{"compound": "gas-phase ion-pair formation e⁻ + InH2Me → InHMe⁺ + H⁻ + e⁻", "method": "ωB97M-V//ωB97X-D3(BJ)", "remark": "not checked against measurements", "reaction threshold energy from thermochemistry at 0 K [eV]": 8.51}
{"compound": "beta-silicon nitride", "system": "Sb atom occupying a N lattice site, charge -3, spin 1/2, on the N site with 3 Si at a mean 1.74 Å, about C1 symmetry, nucleus: Sb with 3 Si at 2.39 to 2.69 Å, part of the defect and with the most spin", "method": "DFT-HSE06", "remark": "this charge is never the stable one", "e²qQ/h for ¹²¹Sb [MHz]": 362, "quadrupolar asymmetry parameter η_Q": 0.59, "atomic spin population (Voronoi partitioning) [electrons]": 0.252, "integrated s spin density inside the atomic PAW sphere [electrons]": 0.001, "l = 1 component of the spin population in the atom's PAW sphere [electrons]": 0.198, "atomic d spin population ρ_d (PAW sphere) [electrons]": -0.001}
{"compound": "reaction Ru(dmbd)(CO)2* → Ru(dmbd)(CO)* + CO* on Ru(10-11)", "system": "dmbd: 2,3-dimethylbutadiene", "method": "harmonic transition-state theory on RPBE//rev-vdW-DF2", "log10 k_fwd (s⁻¹) at 200 °C": 12.9, "log10 k_fwd (s⁻¹) at 300 °C": 13.0, "log10 k_fwd (s⁻¹) at 400 °C": 13.1, "log10 of the reverse reaction rate per site in s⁻¹ at unit coverages and 300 °C": 9.6}
{"compound": "antipolar Pbca HfO2 (211) slab in vacuum (5 cation layers)", "system": "indexed with a = 10.0 Å, b = 5.2 Å, c = 5.0 Å, clean slab biaxially strained by +3%", "method": "one-shot HSE06 on r²SCAN+rVV10 orbitals and geometries", "remark": "not checked against measurements; the k-mesh can miss a band edge", "E_EA from the bulk CB edge on the high-vacuum-level side of the film [eV]": 2.31, "electron affinity from the bulk CBM at the surface with the lower vacuum level [eV]": 1.60}
{"compound": "the reaction CH3CH* + O* → CH3C* + OH* on W(110)", "method": "harmonic transition-state theory on RPBE//rev-vdW-DF2", "log10 of the site-normalized forward rate constant in s⁻¹ at unit coverages, 200 °C": 1.4, "log10 of the site-normalized forward rate constant in s⁻¹ at unit coverages, 300 °C": 3.5, "log10 of the site-normalized forward rate constant in s⁻¹ at unit coverages, 400 °C": 4.9, "log10 of the reverse reaction rate per site in s⁻¹ at unit coverages and 300 °C": 4.5}
{"compound": "gaseous SnF2Cl⁺", "system": "singlet, cation of: chlorodifluorotin", "method": "ωB97X-D3(BJ)", "r(Sn-F) (center to ligand) [Å]": 1.845, "interatomic distance d(Sn-Cl) [Å]": 2.195, "Cl–Sn–F valence angle [°]": 124, "F–Sn–F interatomic angle [°]": 112}
{"compound": "decomposition of surface-bound Ru(CO)3 to Ru(CO)2* and CO* on Ru/Si-terminated CsCl-type RuSi (110)", "method": "harmonic transition-state theory on RPBE//rev-vdW-DF2", "log10 k_fwd (s⁻¹) at 200 °C": 7.6, "log10 k_fwd (s⁻¹) at 300 °C": 8.5, "log10 k_fwd (s⁻¹) at 400 °C": 9.2, "log10 of the reverse reaction rate per site in s⁻¹ at unit coverages and 300 °C": 6.1}
{"compound": "elementary step CH4* → CH3* + H* at the Hf/N-terminated (100) surface of HfN", "method": "r²SCAN+rVV10//rev-vdW-DF2", "remark": "the same calculation in rev-vdW-DF2 missed its lab check", "E_TS relative to the gas-phase reactant [eV]": 0.99}
{"compound": "non-polar orthorhombic (Pbcn) HfO2 with Al on 6.25% of the cation sites and compensating vacancies on 1.56% of the O sites", "system": "clamped to the polar phase's (111) plane at +1% biaxial strain, in its own lowest orientation, one quasi-random Hf30Al2O63 cell", "method": "DFT-PBEsol", "remark": "not checked against measurements", "energy referenced to the polar Pca21 film [meV per formula unit]": 42.8}
{"compound": "Rh(CH3)(PF3)2 adsorbed on Rh(111)", "method": "RPBE//rev-vdW-DF2", "remark": "the same calculation in rev-vdW-DF2 missed its lab check", "formation energy E_f with respect to solid rhodium and gaseous CH4, HF, PH3 and H2 [eV]": -2.07}
{"compound": "AlCl3 adsorbate on a clean TiO2(101) substrate (anatase phase)", "system": "molecular adsorption, coverage 0.86 nm⁻²", "method": "rev-vdW-DF2//r²SCAN+rVV10", "remark": "not checked against measurements", "adsorption energy referenced to half a gas-phase Al2Cl6 molecule [eV]": -1.73}
{"compound": "clean Cu(100)", "system": "ordered monolayer of the sulfonic acid C18H38O3S (R-SO3H → RSO3* + ½ H2, R = octadecyl), 3.94 molecules/nm², 1 per cell", "method": "rev-vdW-DF2", "remark": "this kind of calculation missed its lab check; such changes were mostly too negative", "coating-induced work function change [eV]": 0.21}
{"compound": "solid Ti(C6H6NO)2(NMe2)2 (C6H6NO has SMILES Cc1cccc([O-])n1)", "system": "molecular crystal, space group P-1, 2 formula units per primitive cell", "method": "PBE0-D4//rev-vdW-DF2", "remark": "the same calculation in rev-vdW-DF2 missed its lab check on differences between like compounds", "vibrationless sublimation energy Δ_subE at 0 K [kJ mol⁻¹]": 112.4, "subl. enthalpy (298 K, ΔE_static − 2RT approximation) [kJ mol⁻¹]": 107.5, "D4 term of the sublimation energy excluding zero-point and thermal effects [kJ mol⁻¹]": 128.8}
{"compound": "Pt3Ti", "space_group": "Pm-3m", "system": "glide on (111) with slip vector 1/2[1-10], d = 2.26 Å between the atomic planes on either side of the cut", "method": "PBEsol on r²SCAN geometries", "remark": "not checked against measurements", "unstable stacking-fault energy, also relaxed sideways [mJ/m²]": 725}
{"compound": "gaseous Fe(O2CH)", "system": "name: (formato)iron", "method": "binary-encounter-Bethe (BEB) theory on Hartree-Fock orbitals with an ωB97M-V threshold", "remark": "not checked against measurements; Hartree-Fock's electronic state may differ from DFT's; a ground state's spin is unsure", "total electron-impact ionization cross section Q_ion(8 eV) [Å²]": 0.0955, "total electron-impact ionization cross section Q_ion(10 eV) [Å²]": 0.491, "total electron-impact ionization cross section Q_ion(12 eV) [Å²]": 0.826, "total electron-impact ionization cross section Q_ion(15 eV) [Å²]": 1.46, "total electron-impact ionization cross section Q_ion(20 eV) [Å²]": 2.69, "total electron-impact ionization cross section Q_ion(30 eV) [Å²]": 4.80}
{"compound": "Y-doped rocksalt AlN with 16.7% of the cation sites substituted", "system": "stress-free, Al40Y8N48 SQS supercell, one configuration", "method": "HSE06 on r²SCAN+rVV10 geometries", "remark": "this method missed its lab check", "computed VBM–CBM gap (counting any defect levels) [eV]": 3.28}
{"compound": "gas-phase dissociative ionization e⁻ + SnEt2Cl2 → SnEt2Cl⁺ + Cl + 2 e⁻", "method": "B2GP-PLYP-D3(BJ)//ωB97X-D3(BJ)", "remark": "not checked against measurements", "reaction threshold energy from thermochemistry at 0 K [eV]": 10.76}
{"compound": "Li2RhIn", "space_group": "F-43m", "method": "r²SCAN + Boltzmann transport with electron-phonon scattering", "remark": "this method missed its lab check", "intrinsic (phonon-limited) resistivity ρ at 295 K [μΩ cm]": 8.14, "λ_mfp at 295 K, from ρλ/ρ_e-ph [nm]": 13.1}
{"compound": "platinum (Pt)", "space_group": "Fm-3m", "system": "atomic H adsorbate on the (111)-oriented surface, non-reconstructed (332) vicinal, 12.8 Å terraces separated by close-packed type-B steps with triangular microfacets, H occupying fcc step sites 8.3 Å apart along the step, each binding 2 Pt on the step edge and 1 in the terrace", "method": "RPBE on rescaled PBEsol geometries", "remark": "not checked against measurements; a single point with large forces left, so relaxing it would change the energy", "E − E(most stable terrace site) [eV]": 0.03}
{"compound": "otherwise H-covered Si(110)", "system": "reaction SiH3CH3(g) → SiH3* + CH3* (dissociative adsorption) at two top atoms that surface each other across a trough (bare Si and bare Si), 1.25 nm² cell", "method": "HSE06-D3(BJ)//r²SCAN+rVV10", "remark": "r2SCAN+rVV10 missed its lab check on barriers", "ΔE‡ (from the adsorbed state) [eV]": 0.55, "transition state energy with respect to the isolated reactants [eV]": 0.20, "ΔE‡_rev [eV]": 2.59, "overall kinetic barrier (largest cumulative energy climb between any state and a later one) [eV]": 0.55}
{"compound": "(100) surface of AgCl", "system": "reaction Ag* + Cl* + HNMe2(g) → Ag(NMe2)* + HCl(g) at a top Ag atom (originally bonded to 4 Cl), 1.81 nm² supercell", "method": "rev-vdW-DF2//r²SCAN+rVV10", "remark": "not checked against measurements; includes a rearrangement of the surface; the whole slab distorted, so it may not be the real surface", "reaction energy of ligand uptake [eV]": 1.14}
{"compound": "amorphous InGaZnO4 of low density (5.53 g/cm³)", "system": "O atom (bonded to 2 In and 1 Ga at 1.87 to 2.17 Å), defect-free, quenched sample 4", "method": "HSE06 on r²SCAN geometries", "remark": "such values missed their lab check; a learned potential made the glass", "NQCC C_Q for ¹⁷O [MHz]": 3.39}
{"compound": "GaN, layered hexagonal, buckling suppressed by constraint, Sc dopant on 16.7% of cation sites", "system": "stress-free, Ga40Sc8N48 SQS supercell, one configuration", "method": "DFT (LDA)", "unit-cell dimension a [Å]": 3.352, "cell length c [Å]": 4.563}
{"compound": "bare NiSi(010), in the setting Pnma, whose b is the shortest axis versus amorphous SiO2 with 4.1 OH per nm²", "system": "initial uptake of HfCl4 after the inhibitor (dimethylamino)trimethylsilane (100 Pa; a layer with a one-molecule gap in each cell wherever it stays, which leaves NiSi(010) with none), precursor pressure at the surface 10 Pa", "method": "transition-state theory on rev-vdW-DF2//r²SCAN+rVV10 (no better than guessing on published processes)", "remark": "this method missed its lab check on sticking probabilities; first steps on ideal surfaces, not a film's selectivity; one patch of a glass that a learned potential made; the limits are for a further step that takes 1 s or no time; the slab has a lower form; this approach missed its lab check on selectivity; uptake on NiSi(010) may be too high; uptake on SiO2 may be too high", "lower bound on log10 of the NiSi(010):SiO2 uptake-rate ratio at 250 °C": -2.1, "upper limit of log10 of the uptake rate on NiSi(010) over that on SiO2 at 250 °C": 3.4}